DFT results

compound  symmetry  case  method  remark  result
Ru3Ge4  C2/m  -  r2SCAN  -  formation energy -0.06 eV per atom
Sn4Sc8TeSe3  R-3m  -  WC  doubtful: it includes the strain energy of another functional's geometry  formation energy -1.10 eV per atom
BaSi2  P4332  +2.4% biaxial strain in the (001) plane  HSE06  doubtful: two programs disagree under PBEsol  longest distance from Ba to its first shell of neighbours 3.458 Å
SmNaTl2Cl6  Fm-3m  -  SCAN+rVV10  -  magnetic moment 0.50 μB per atom
CuV4Te8  F-43m  -  r2SCAN  -  volume 25.5 Å³ per atom
C2H8N6NiS2  P21/c  at 2 GPa  rVV10  doubtful  electron effective mass 2.54 electron masses
Mg3BeTeS3  Amm2  -  HSE06  -  calculated band gap 3.06 eV
NiCrW  Imma  +2% biaxial strain in the (010) plane  r2SCAN  -  density of states within about 0.2 eV of the Fermi level 1.117 states/eV per atom; mean in-plane stress, positive in tension 7.529 GPa
ScHSSe  Cmc21  -  r2SCAN+D3(BJ)  -  formation energy -1.34 eV per atom
Pb4HgS5  R-3m  -  MACE-MPA-0 (machine-learned potential)  without LO-TO splitting  highest zone-center phonon 254 cm⁻¹
Ni5Co  C2/m  +2% biaxial strain in the (001) plane  optB88-vdW  -  magnetic moment 0.79 μB per atom
TaHfScO6  P-31c  -1.5% biaxial strain in the (0001) plane  HSE06  -  calculated band gap 5.25 eV
SrSn2Te3  P-3m1  -  LDA  -  formation energy -0.78 eV per atom
WSeTe  C2/m  C2/m order with 55% unlike pairs  PET-OMAD-S+D3(BJ) (machine-learned potential)  -  volume 21.1 Å³ per atom
monoclinic NaN3  -  -  TM  -  volume 13.4 Å³ per atom
Sr4Ga3Si  Pmm2  -  PET-MAD-S 1.6 (machine-learned potential)  -  lowest optical phonon at the zone centre (negative if imaginary) 52.78 cm⁻¹
Mn2Hg2SeTe3  Cm  on the lattice of Zn2Hg2SeTe3  HSE06  -  magnetic moment 1.25 μB per atom
Pt3Pd2Cu  P-3m1  at 3 GPa  MACE-MPA-0 (machine-learned potential)  -  volume 14.7 Å³ per atom
FeNi2S4  Fd-3m  on the lattice of FeCr2S4  PBEsol  doubtful  mean distance to the nearest neighbour 2.281 Å
FeNi5  Cmmm  -  PBEsol+DMFT  -  largest lasting moment of a d shell in the paramagnet 2.486 μB; largest instantaneous moment of a d shell 2.724 μB
HfSn7B4N4  Cm  -  r2SCAN  -  density of states within about 0.4 eV of the Fermi level 0.221 states/eV per atom
PtNi3  P63/mmc  on the lattice of Ni3Fe  HSE06  -  calculated band gap 0.00 eV
CdZnHgMgS4  Cm  -  GLLB-SC  -  calculated band gap 2.20 eV
Nb4AgCu3O12  P1  at 5 GPa  DD-RSH-CAM  -  calculated smallest direct gap 2.538 eV